r²SCAN+rVV10 gives TaTlS3 (space group Pnma, No. 62) a calculated density of 6.96 g/cm3, an energy relative to the most stable decomposition products of -36 meV/atom and a cohesive energy of 4.94 eV atom⁻¹.